{"formula": "ZrTi2N4", "sg": "Cmcm", "case": "Ga substituting for Ti, 1 in 12", "xc": "optB88-vdW", "remark": "doubtful: it includes the strain energy of another functional's geometry", "substitution energy [eV]": 5.04}
{"formula": "AgCu2Pt", "sg": "P4/mmm", "case": "Li-for-Ag substitution, 1 in 8", "xc": "r2SCAN+rVV10", "substitution energy [eV]": -0.27}
{"formula": "CdHg3Se4", "sg": "I-42m", "case": "In-for-Cd substitution, 1 in 4", "xc": "r2SCAN", "substitution energy [eV]": 0.27}
{"formula": "AsCuGa2Se2", "sg": "I-4m2", "case": "Bi-for-Se substitution, 1 in 10", "xc": "PBEsol", "substitution energy [eV]": 1.80}